First-principles data

Compound, Space group, System, Method, Remark, Result
interstitial H in amorphous InGaZnO4 (cooled at 270 K/ps), -, 168-atom sample no. 4, DFT-HSE06, "a learned potential made the glass; the activation energy is too high, to judge by measurements; the highest saddle's energy is only estimated", "long-range migration barrier from the lowest-energy site, charge state +1 1.43 eV"
uncovered (110) face of molybdenum, -, "C atom (bonded to 3 H and O) of intact adsorbed MeOH, adsorbed at an areal density of 0.89/nm²", r2SCAN ΔSCF on r2SCAN+rVV10 geometries, "at best metastable, as a reacted form is lower", C 1s core-level binding energy relative to EF (calibrated against one experimental peak) 286.64 eV
α-quartz silicon(IV) oxide, P3221, "Sc substituting for Si (ScSi), charge 0, spin 1/2, about C1 symmetry, nucleus: O with 1 Si at 1.59 Å and 1 Sc at 1.91 Å, 2.94 Å from the atom with the most spin", PBEsol on HSE06 geometries, "HSE06, which gave the structure, may spread the hole too far; the sign means little, as η is near 1", ¹⁷O quadrupole coupling constant 2.64 MHz
hexagonal close-packed elemental ruthenium, -, substitutional Cr dopant (CrRu), DFT-PBEsol, this method missed its lab check, ΔEf at a hydrostatic volume change ΔV/V0 = -1.5% -61 meV; ΔEf at a hydrostatic volume change ΔV/V0 = +1.5% 56 meV; ΔEf at -2% biaxial strain in the (001) plane -130 meV; ΔEf at +2% biaxial strain in the (001) plane 92 meV; ΔEf at -1% strain under uniaxial stress along [100] -23 meV; ΔEf at +1% strain under uniaxial stress along [100] 19 meV